First-principles data

[HSE06] Bi3SbTe6 (space group Pm): computed band gap = 0.59 eV
[r²SCAN] Ta3Cu(111) surface (space group Pm-3m), 9.3 Å film: computed band gap = 0.00 eV
[PBEsol] anti-CdCl2-type Cs2O, nitrogen dopant on an oxygen site, 25% N: net spin moment of the cell = 1 μB
[PET-OMAD-S (machine-learned potential)] GeSc2SeS3 (space group Imm2): energy of formation = -1.35 eV/atom
[PBEsol] tetragonal KHF2: computed band gap = 7.09 eV
[PBE] SrCaTi2O6(100) surface (space group I-42m), 5.4 Å film: computed band gap = 3.29 eV
[PBEsol] Zr2PtNi(010) surface (space group Amm2), 5.1 Å film: computed band gap = 0.00 eV
[LDA] SnGeSeTe(11-20) surface (space group R3m), 8.3 Å film: computed band gap = 0.60 eV
[PBE] AgCuAl2(11-20) surface (space group P-6m2), 5.7 Å film (remark: doubtful): density of states within about 0.2 eV of the Fermi level = 0.356 states/eV per atom
[PBEsol] NaOH (space group Pbcm), neutral hydrogen vacancy, 24-atom cell: mean outward shift of the defect site's first shell of neighbours = 0.145 Å, largest shift of a host atom = 0.209 Å
[HSE06@PBE] CaHfO2F2 (space group R3m): computed band gap = 6.53 eV
[PBE] ScSb, (001) film, about 12 Å thick, with Y for the outermost Sc: work function = 4.05 eV
[PBEsol] FeB-type TiSi (space group Pnma): density of states within about 0.2 eV of the Fermi level = 0.297 states/eV per atom
[PET-OMat-S (machine-learned potential)] AuCuSn2 (space group P-6m2), neutral copper on the tin site (next to 3 Au and 3 Cu), 32-atom cell, from the pure elements: defect formation energy = 0.93 eV
[r²SCAN] cubic Ag2O (space group Pn-3m), (111) surface, 10.9 Å film: surface energy = 0.65 J/m2
[PBE] CuInGeS4 (space group I-4), neutral copper on the germanium site, 35-atom cell (remark: doubtful): net spin moment of the cell = 0.471 μB, largest spin moment on one atom = 0.087 μB
[PBE+D3(BJ)] alpha-quartz SiO2(0001) surface (space group P3_221), 7.4 Å film (remark: doubtful: it includes the strain energy of another functional's geometry): surface energy = 2.34 J/m2; vs lab value: SiO2 (quartz, P3121): mean surface energy 0.78 J/m² (powder)
[r²SCAN] RuPt(11-20) surface (space group P-6m2), 5.5 Å film: surface energy = 2.49 J/m2
[PBE] La4N3H2F (space group P2/m) (remark: doubtful: it includes the strain energy of another functional's geometry): energy of mixing from La4N3F3 and La4N3H3 in the P2/m structure = -2.672 meV/atom
[PBE+D3(BJ)] SnSSe (space group P2/m), 2D slab, 1 layer: cleavage energy = 0.34 J/m2
[r²SCAN] 1T-TiSe2 (space group P-3m1), tantalum dopant on a titanium site, under -3.6% of biaxial strain in the (0001) plane, 1 in 9: density of states within about 0.4 eV of the Fermi level = 0.320 states/eV per atom
[PBEsol] Nb2CN(11-20) surface (space group P3m1), 8.1 Å film: density of states within about 0.2 eV of the Fermi level = 0.514 states/eV per atom
[PET-OMat-S (machine-learned potential)] Ti3Pt3Ge2Si (space group P3m1) (remark: without LO-TO splitting): top optical phonon = 322 cm-1
[PBE] VTaC2(10-10) surface (space group R-3m), 4.4 Å film: work function = 4.46 eV
[PBEsol] CoCuAl2 (space group Pmn2_1): density of states within about 0.2 eV of the Fermi level = 0.463 states/eV per atom
[PBE+D3(BJ)] InTe (space group P-6m2), sheet, 3 layers: mean electron mass = 0.11 m_e
[r²SCAN] ferroelectric CsH2PO4, tin dopant on a phosphorus site, 25% Sn: lattice constant a = 4.995 Å, lattice constant b = 6.548 Å, lattice constant c = 8.045 Å, mean distance from the doped site to its 4 nearest neighbours = 1.948 Å, change in volume per atom = 8.098 %
[PBEsol] GeSi2O6 (space group C2), B substituting for Si, 25% B: lattice constant a = 8.602 Å, lattice constant b = 4.774 Å, lattice constant c = 5.373 Å, mean distance from the doped site to its 4 nearest neighbours = 1.463 Å, change in volume per atom = -5.999 %
[PBEsol] ScGaN2 (space group R-3m), sulfur dopant on a nitrogen site, 1 in 14 (remark: doubtful: it includes the strain energy of another functional's geometry): substitution energy = 1.97 eV
[PBE] Ge5Si2C(11-20) surface (space group P3m1), 5.7 Å film (remark: doubtful: it includes the strain energy of another functional's geometry): surface energy = 0.45 J/m2
[PBEsol] WRu3O8 (space group R-3): density of states within about 0.4 eV of the Fermi level = 0.618 states/eV per atom
[SevenNet-0+D3(BJ) (machine-learned potential)] 2H-MoSe2, neutral molybdenum vacancy, 24-atom cell, Mo-rich: defect formation energy = 3.71 eV